First-principles data

HfCu8In3 in Cm, #8, silver substituting for indium (next to 12 Cu, 3 Hf and 1 In), substitution level 1/9 by r2SCAN → D(E) averaged from about 0.4 eV below to about 0.4 eV above EF 0.228 states/eV per atom
SrZnBi2 in I4/mmm, neutral C interstitial, 32-atom cell by r2SCAN → D(E) averaged from about 0.4 eV below to about 0.4 eV above EF 0.236 states/eV per atom
TaW3 in P4/mmm, #123, zirconium substituting for tantalum, substitution level 1/8 by r2SCAN → D(E) averaged from about 0.4 eV below to about 0.4 eV above EF 0.407 states/eV per atom
RhPtSi in F-43m, #216, gold substituting for platinum, substitution level 1/8 by HSE06 → D(E) averaged from about 0.4 eV below to about 0.4 eV above EF 0.249 states/eV per atom
Nb2Fe3Co in P63/mmc, #194, aluminum substituting for iron, substitution level 1/18 by r²SCAN+rVV10 → D(E) averaged from about 0.4 eV below to about 0.4 eV above EF 0.972 states/eV per atom, spin polarization near the Fermi level 12.74 %, net spin magnetization integrated over the cell 50.8 μ_B, largest local magnetic moment (spin contribution) 2.666 μ_B
IrPb in Cmcm, #63 by vdW-DF-C09 → D(E) averaged from about 0.4 eV below to about 0.4 eV above EF 0.614 states/eV per atom
Nb2VCN2 in P3m1, #156, neutral interstitial nitrogen, calculated in a cell of 48 atoms by HSE06 → D(E) averaged from about 0.4 eV below to about 0.4 eV above EF 0.305 states/eV per atom
FeRhS4 in P21/c, neutral S vacancy (next to 2 Fe, 1 Rh and 1 S), 24-atom cell by r2SCAN → D(E) averaged from about 0.4 eV below to about 0.4 eV above EF 0.419 states/eV per atom
normal spinel NiAl2O4 by vdW-DF2 → D(E) averaged from about 0.4 eV below to about 0.4 eV above EF 0.465 states/eV per atom, spin polarization near the Fermi level -99.99 %, largest local magnetic moment (spin contribution) 1.608 μ_B
Cr6GaGe in Pm-3, #200 by optB86b-vdW → D(E) averaged from about 0.4 eV below to about 0.4 eV above EF 0.735 states/eV per atom
CuSO4 in P-42c, #112, nitrogen substituting for oxygen, substitution level 1/16 by PBEsol (remark: doubtful: the cells may differ in a second way, such as a distortion that only some of them made, so their differences needn't come from the stated change) → D(E) averaged from about 0.4 eV below to about 0.4 eV above EF 0.212 states/eV per atom, spin polarization near the Fermi level -10.25 %
parkerite-type Ni3Bi2Se2, neutral antisite selenium on the bismuth sublattice (site 1 of 2), calculated in a cell of 28 atoms by HSE03 → D(E) averaged from about 0.4 eV below to about 0.4 eV above EF 0.287 states/eV per atom
Zr4TiC5 in R-3m, #166, neutral antisite titanium on the zirconium sublattice (site 1 of 2), calculated in a cell of 30 atoms by HSE03+SOC → D(E) averaged from about 0.4 eV below to about 0.4 eV above EF 0.121 states/eV per atom
Co2AuSn in Pmmm, #47, +1% (100) epitaxial strain, {110} in tetragonal indexing by SOGGA → D(E) averaged from about 0.4 eV below to about 0.4 eV above EF 1.069 states/eV per atom, spin polarization near the Fermi level -47.05 %, largest local magnetic moment (spin contribution) 0.674 μ_B
Pd4AgHg2 in Immm by r2SCAN → D(E) averaged from about 0.4 eV below to about 0.4 eV above EF 0.314 states/eV per atom, G_VRH 38.88 GPa, isotropic Young's modulus in the Voigt–Reuss–Hill (VRH) scheme 106.7 GPa, energy of mixing ΔE_mix (reference states: Pd4Ag3 and Pd4Hg3, both in space group Immm) -22.64 meV/atom, ν (Hill average) 0.371, polycrystalline P-wave velocity 3.782 km/s
Sc4Ir2Au in R-3m, #166 by HSE06 → D(E) averaged from about 0.4 eV below to about 0.4 eV above EF 0.438 states/eV per atom
MgMnIn4Se8 in R3m, #160, iodine substituting for selenium (next to 4 In), substitution level 1/16 by BEEF-vdW (remark: not the ground state) → D(E) averaged from about 0.4 eV below to about 0.4 eV above EF 0.128 states/eV per atom, spin polarization near the Fermi level -11.21 %, net spin magnetization integrated over the cell 9.522 μ_B, largest local magnetic moment (spin contribution) 4.292 μ_B
AuIn2 in Fm-3m by HSE06 (remark: doubtful) → D(E) averaged from about 0.4 eV below to about 0.4 eV above EF 0.274 states/eV per atom
Ta3TiVC5 in R3m, #160, neutral antisite vanadium on the titanium sublattice, calculated in a cell of 40 atoms by HSE06 → D(E) averaged from about 0.4 eV below to about 0.4 eV above EF 0.269 states/eV per atom
Ca4Mg in Cc, #9, neutral nitrogen in an interstitial position, calculated in a cell of 30 atoms by SOGGA → D(E) averaged from about 0.4 eV below to about 0.4 eV above EF 1.070 states/eV per atom
SrPdAuSi2 in I-4m2 by rev-vdW-DF2 → D(E) averaged from about 0.4 eV below to about 0.4 eV above EF 0.440 states/eV per atom
Chevrel-phase SrMo6S8, bromine substituting for sulfur (3-fold site), substitution level 1/16 by OFR2 → D(E) averaged from about 0.4 eV below to about 0.4 eV above EF 0.467 states/eV per atom
BaTeSe2 in P4mm, Rb substituting for Ba, 1 in 8 by HSE06 → D(E) averaged from about 0.4 eV below to about 0.4 eV above EF 0.197 states/eV per atom
WAlO4 in I41/a, #88 by r2SCAN → D(E) averaged from about 0.4 eV below to about 0.4 eV above EF 0.450 states/eV per atom